DFT results

Calculations on a Ca atom occupying an Al lattice site (Ca(Al)) in 2H-aluminum nitride (charge +1, spin 1, about Cs symmetry, nucleus: Al with 4 N at 1.87 to 1.90 Å, 4.54 Å from the atom with the most spin, mean of 2 alike) with PBEsol on HSE06 geometries (remark: the isotropic part lacks core polarization) yield an isotropic ²⁷Al hyperfine coupling a of 0.41 MHz and an axial ²⁷Al hyperfine coupling b (A∥ = a + 2b) of 0.77 MHz.